crystal & symmetry & case & method & remark & result \\
\hline
NaCaSeCl & R3m & - & r2SCAN & - & mean lattice thermal conductivity at 300 K 1.673 W/(m K); lattice thermal conductivity across the c axis at 300 K 1.976 W/(m K); lattice thermal conductivity along the c axis at 300 K 1.067 W/(m K); mean lattice thermal conductivity at 300 K with a single isotope of each element 1.686 W/(m K) \\
ordered In$_{0.6}$Al$_{0.4}$P & I$\bar{4}$m2 & -2% biaxial strain parallel to (001) & PET-OMat-S (machine-learned potential) & - & energy relative to the unstrained cell 6.225 meV/atom; mean in-plane stress, positive in tension -2.105 GPa \\
MnGa$_{2}$S$_{4}$ & I$\bar{4}$ & - & SevenNet-0 (machine-learned potential) & without LO-TO splitting & highest zone-center phonon 315 cm-1 \\
Al3B2Sb5 & Imm2 & - & r2SCAN & - & calculated band gap 0.5 eV \\
Mg3Ga2O6 & R3m & -0.8% biaxial strain in the (0001) plane & r2SCAN & - & lowest optical phonon at the zone centre (negative if imaginary) 64.79 cm⁻¹; mean electronic relative permittivity 3.304; long-wavelength refractive index (mean over directions) 1.818; birefringence (extraordinary less ordinary index) -0.051 \\
MgZn$_{3}$SSe$_{3}$ & Cm & - & PBEsol & - & formation energy -0.8 eV/atom \\
SnSiGe$_{2}$S$_{4}$Se$_{4}$ & C2/m & - & LDA & - & volume 21 Å³/atom \\
AlBN$_{2}$ & Pmc2$_{1}$ & -2.4% biaxial strain parallel to (100) & RS-DDH & - & calculated smallest direct gap 6.453 eV \\
Pb$_{2}$MnTeO$_{6}$ & Fm$\bar{3}$m & - & HSE06 & not the ground state & calculated band gap 2.5 eV \\
MoV$_{2}$C$_{2}$ & R$\bar{3}$m & - & r2SCAN & - & resistivity times mean free path, ρλ (along c) 6.466 10⁻¹⁶ Ω m² \\
Be$_{2}$Si$_{2}$PAs$_{3}$ & C2 & - & r2SCAN & - & hole mass (harmonic mean over directions) 0.248 m_e \\
TaCo3 & Fmmm & - & PBEsol+SOC & - & density of states within about 0.4 eV of the Fermi level 1.224 states/eV per atom; largest spin moment on one atom 0.905 μB; largest orbital moment on one atom, in size 0.055 μB \\